Computed values

Crystal  Space group  Theory  Result
Cu4Te3S  Pmn21  DFT (r2SCAN)  density of electronic states at εF 0.69 per eV per atom
C32H22F2N6NiS4  P-1  r2SCAN+rVV10  heat of formation 0.0 eV atom⁻¹
Cu2P3O10  P2_1/m  DFT (r2SCAN)  mean Bader basin volume V_Bader of Cu 8.3 Å^3; mean Bader basin volume V_Bader of P 2.8 Å^3; mean Bader basin volume V_Bader of O 14.1 Å^3
Ca3Cu2Ni(PO4)4  P2_1  hybrid DFT (HSE06)  theoretical bandgap 3.8 eV
NiCu2Ga8  C2/m  DFT (r2SCAN)  number of 3d electrons per nickel atom in filled states 8.9; centre of gravity of the occupied Ni 3d states with respect to the Fermi energy -2.52 eV; number of 3d electrons per copper atom in filled states 9.7; centre of gravity of the occupied Cu 3d states with respect to the Fermi energy -3.85 eV; number of 4s electrons per gallium atom in filled states 1.2; centre of gravity of the occupied Ga 4s states with respect to the Fermi energy -6.25 eV
Rh5B2  C2/c  DFT (r2SCAN)  heat of formation -0.2 eV atom⁻¹
FrBa2Ni2F9  R3m  r2SCAN+U  theoretical min. direct gap 5.18 eV; theoretical SOC-corrected band gap 4.81 eV
NbMnFeSi  F-43m  DFT (r2SCAN)  nearest-neighbour Mn–Si distance 2.51 angstrom; nearest-neighbour Nb–Fe distance 2.51 angstrom; nearest-neighbour Nb–Mn distance 2.51 angstrom